Task: estimate the G0W0@ωB97X-D3(BJ)//ωB97X-D3(BJ) result for gaseous Ti(NH2)3 (name: triamidotitanium) (remark: not checked against measurements).
Answer: ionisation energy of occupied level 1, counted from the highest, degenerate levels grouped 6.7 eV, ionisation energy of occupied level 2, counted from the highest, degenerate levels grouped 9.4 eV, ionisation energy of occupied level 3, counted from the highest, degenerate levels grouped 9.6 eV, ionisation energy of occupied level 4, counted from the highest, degenerate levels grouped 12.5 eV, ionisation energy of occupied level 5, counted from the highest, degenerate levels grouped 13.2 eV and ionisation energy of occupied level 6, counted from the highest, degenerate levels grouped 15.9 eV

Task: estimate the G0W0@ωB97X-D3(BJ)//ωB97X-D3(BJ) result for gaseous Rh(Me-amd)(C2H4)2 (name: (N,N'-dimethylacetamidinato)bis(ethylene)rhodium) (remark: not checked against measurements).
Answer: ionisation energy of occupied level 1, counted from the highest, degenerate levels grouped 7.2 eV, ionisation energy of occupied level 2, counted from the highest, degenerate levels grouped 7.5 eV, ionisation energy of occupied level 3, counted from the highest, degenerate levels grouped 8.1 eV, ionisation energy of occupied level 4, counted from the highest, degenerate levels grouped 8.8 eV, ionisation energy of occupied level 5, counted from the highest, degenerate levels grouped 9.7 eV and ionisation energy of occupied level 6, counted from the highest, degenerate levels grouped 9.8 eV

Task: estimate the G0W0@ωB97X-D3(BJ)//ωB97X-D3(BJ) result for gaseous IrH2Cl2 (name: dichlorodihydridoiridium) (remark: not checked against measurements).
Answer: ionisation energy of occupied level 1, counted from the highest, degenerate levels grouped 9.3 eV, ionisation energy of occupied level 2, counted from the highest, degenerate levels grouped 9.6 eV, ionisation energy of occupied level 3, counted from the highest, degenerate levels grouped 10.0 eV, ionisation energy of occupied level 4, counted from the highest, degenerate levels grouped 10.9 eV, ionisation energy of occupied level 5, counted from the highest, degenerate levels grouped 11.4 eV and ionisation energy of occupied level 6, counted from the highest, degenerate levels grouped 11.5 eV

Task: estimate the G0W0@ωB97X-D3(BJ)//ωB97X-D3(BJ) result for gaseous SnCl2(OH)2 (name: dichlorodihydroxotin).
Answer: ionisation energy of occupied level 1, counted from the highest, degenerate levels grouped 12.4 eV

Q: What does G0W0@ωB97X-D3(BJ)//ωB97X-D3(BJ) give for gaseous RuBr (name: ruthenium monobromide) (remark: not checked against measurements)?
A: The ionisation energy of occupied level 1, counted from the highest, degenerate levels grouped is 8.1 eV, the ionisation energy of occupied level 2, counted from the highest, degenerate levels grouped is 8.9 eV, the ionisation energy of occupied level 3, counted from the highest, degenerate levels grouped is 10.0 eV, the ionisation energy of occupied level 4, counted from the highest, degenerate levels grouped is 10.2 eV, the ionisation energy of occupied level 5, counted from the highest, degenerate levels grouped is 10.7 eV and the ionisation energy of occupied level 6, counted from the highest, degenerate levels grouped is 11.1 eV.

Task: estimate the G0W0@ωB97X-D3(BJ)//ωB97X-D3(BJ) result for gaseous MoH2Cl2 (name: dichlorodihydridomolybdenum) (remark: not checked against measurements).
Answer: ionisation energy of occupied level 1, counted from the highest, degenerate levels grouped 9.2 eV, ionisation energy of occupied level 2, counted from the highest, degenerate levels grouped 9.7 eV, ionisation energy of occupied level 3, counted from the highest, degenerate levels grouped 12.1 eV, ionisation energy of occupied level 4, counted from the highest, degenerate levels grouped 12.2 eV, ionisation energy of occupied level 5, counted from the highest, degenerate levels grouped 12.3 eV and ionisation energy of occupied level 6, counted from the highest, degenerate levels grouped 12.4 eV

Task: estimate the G0W0@ωB97X-D3(BJ)//ωB97X-D3(BJ) result for gaseous NbH2 (name: niobium dihydride) (remark: not checked against measurements).
Answer: ionisation energy of occupied level 1, counted from the highest, degenerate levels grouped 7.8 eV, ionisation energy of occupied level 2, counted from the highest, degenerate levels grouped 8.0 eV, ionisation energy of occupied level 3, counted from the highest, degenerate levels grouped 10.0 eV, ionisation energy of occupied level 4, counted from the highest, degenerate levels grouped 10.3 eV, ionisation energy of occupied level 5, counted from the highest, degenerate levels grouped 10.8 eV and ionisation energy of occupied level 6, counted from the highest, degenerate levels grouped 11.1 eV

Task: estimate the G0W0@ωB97X-D3(BJ)//ωB97X-D3(BJ) result for gaseous Fe(CO)3(PF3) (name: tricarbonyl(trifluorophosphine)iron) (remark: not checked against measurements; a ground state's spin is unsure).
Answer: ionisation energy of occupied level 1, counted from the highest, degenerate levels grouped 8.1 eV, ionisation energy of occupied level 2, counted from the highest, degenerate levels grouped 8.3 eV, ionisation energy of occupied level 3, counted from the highest, degenerate levels grouped 8.4 eV, ionisation energy of occupied level 4, counted from the highest, degenerate levels grouped 9.2 eV, ionisation energy of occupied level 5, counted from the highest, degenerate levels grouped 9.4 eV and ionisation energy of occupied level 6, counted from the highest, degenerate levels grouped 12.7 eV

Q: What does G0W0@ωB97X-D3(BJ)//ωB97X-D3(BJ) give for gaseous Ta(NMe2)4 (name: tetrakis(dimethylamido)tantalum) (remark: not checked against measurements)?
A: The ionisation energy of occupied level 1, counted from the highest, degenerate levels grouped is 5.0 eV, the ionisation energy of occupied level 2, counted from the highest, degenerate levels grouped is 7.8 eV, the ionisation energy of occupied level 3, counted from the highest, degenerate levels grouped is 8.1 eV, the ionisation energy of occupied level 4, counted from the highest, degenerate levels grouped is 9.1 eV, the ionisation energy of occupied level 5, counted from the highest, degenerate levels grouped is 11.0 eV and the ionisation energy of occupied level 6, counted from the highest, degenerate levels grouped is 11.4 eV.

Q: What does G0W0@ωB97X-D3(BJ)//ωB97X-D3(BJ) give for gaseous RuF(CO)3 (name: tricarbonylfluororuthenium) (remark: not checked against measurements)?
A: The ionisation energy of occupied level 1, counted from the highest, degenerate levels grouped is 9.2 eV, the ionisation energy of occupied level 2, counted from the highest, degenerate levels grouped is 9.6 eV, the ionisation energy of occupied level 3, counted from the highest, degenerate levels grouped is 9.8 eV, the ionisation energy of occupied level 4, counted from the highest, degenerate levels grouped is 10.0 eV, the ionisation energy of occupied level 5, counted from the highest, degenerate levels grouped is 10.3 eV and the ionisation energy of occupied level 6, counted from the highest, degenerate levels grouped is 12.5 eV.

Q: What does G0W0@ωB97X-D3(BJ)//ωB97X-D3(BJ) give for gaseous Hf(CH2Ph)Cl3 (name: (benzyl)trichlorohafnium) (remark: not checked against measurements)?
A: The ionisation energy of occupied level 1, counted from the highest, degenerate levels grouped is 8.6 eV, the ionisation energy of occupied level 2, counted from the highest, degenerate levels grouped is 9.9 eV, the ionisation energy of occupied level 3, counted from the highest, degenerate levels grouped is 10.9 eV, the ionisation energy of occupied level 4, counted from the highest, degenerate levels grouped is 11.3 eV, the ionisation energy of occupied level 5, counted from the highest, degenerate levels grouped is 11.6 eV and the ionisation energy of occupied level 6, counted from the highest, degenerate levels grouped is 12.1 eV.

Q: What does G0W0@ωB97X-D3(BJ)//ωB97X-D3(BJ) give for gaseous Ta(O)Me3 (name: trimethyloxotantalum) (remark: not checked against measurements)?
A: The ionisation energy of occupied level 1, counted from the highest, degenerate levels grouped is 10.4 eV, the ionisation energy of occupied level 2, counted from the highest, degenerate levels grouped is 11.5 eV, the ionisation energy of occupied level 3, counted from the highest, degenerate levels grouped is 11.7 eV, the ionisation energy of occupied level 4, counted from the highest, degenerate levels grouped is 11.8 eV, the ionisation energy of occupied level 5, counted from the highest, degenerate levels grouped is 13.9 eV and the ionisation energy of occupied level 6, counted from the highest, degenerate levels grouped is 14.3 eV.

Task: estimate the G0W0@ωB97X-D3(BJ)//ωB97X-D3(BJ) result for gaseous Ti(OMe)2 (name: dimethoxotitanium) (remark: not checked against measurements).
Answer: ionisation energy of occupied level 1, counted from the highest, degenerate levels grouped 6.6 eV, ionisation energy of occupied level 2, counted from the highest, degenerate levels grouped 7.8 eV, ionisation energy of occupied level 3, counted from the highest, degenerate levels grouped 10.2 eV, ionisation energy of occupied level 4, counted from the highest, degenerate levels grouped 10.7 eV, ionisation energy of occupied level 5, counted from the highest, degenerate levels grouped 14.3 eV and ionisation energy of occupied level 6, counted from the highest, degenerate levels grouped 15.2 eV

Task: estimate the G0W0@ωB97X-D3(BJ)//ωB97X-D3(BJ) result for gaseous In(acac) (name: (acetylacetonato)indium).
Answer: ionisation energy of occupied level 1, counted from the highest, degenerate levels grouped 8.6 eV

Q: What does G0W0@ωB97X-D3(BJ)//ωB97X-D3(BJ) give for gaseous SiMe(NMe2)2 (name: bis(dimethylamido)(methyl)silicon) (remark: not checked against measurements)?
A: The ionisation energy of occupied level 1, counted from the highest, degenerate levels grouped is 6.8 eV, the ionisation energy of occupied level 2, counted from the highest, degenerate levels grouped is 8.3 eV, the ionisation energy of occupied level 3, counted from the highest, degenerate levels grouped is 8.5 eV, the ionisation energy of occupied level 4, counted from the highest, degenerate levels grouped is 8.8 eV, the ionisation energy of occupied level 5, counted from the highest, degenerate levels grouped is 9.5 eV and the ionisation energy of occupied level 6, counted from the highest, degenerate levels grouped is 11.4 eV.

Task: estimate the G0W0@ωB97X-D3(BJ)//ωB97X-D3(BJ) result for gaseous WF2(NH2) (name: amidodifluorotungsten) (remark: not checked against measurements; a ground state's spin is unsure).
Answer: ionisation energy of occupied level 1, counted from the highest, degenerate levels grouped 7.3 eV, ionisation energy of occupied level 2, counted from the highest, degenerate levels grouped 7.9 eV, ionisation energy of occupied level 3, counted from the highest, degenerate levels grouped 8.2 eV, ionisation energy of occupied level 4, counted from the highest, degenerate levels grouped 11.2 eV, ionisation energy of occupied level 5, counted from the highest, degenerate levels grouped 14.7 eV and ionisation energy of occupied level 6, counted from the highest, degenerate levels grouped 15.4 eV

Task: estimate the G0W0@ωB97X-D3(BJ)//ωB97X-D3(BJ) result for gaseous PO2H (name: hydridodioxophosphorus).
Answer: ionisation energy of occupied level 1, counted from the highest, degenerate levels grouped 13.0 eV, ionisation energy of occupied level 2, counted from the highest, degenerate levels grouped 13.2 eV, ionisation energy of occupied level 3, counted from the highest, degenerate levels grouped 15.3 eV, ionisation energy of occupied level 4, counted from the highest, degenerate levels grouped 15.5 eV and ionisation energy of occupied level 5, counted from the highest, degenerate levels grouped 16.5 eV